Crystal, Space group, Method, Atomic volume [Å³/atom]
La4Cr3O6I6, Pm, r2SCAN+U, 25.1
CaCo₂O₆Sb, R3, r2SCAN, 11.2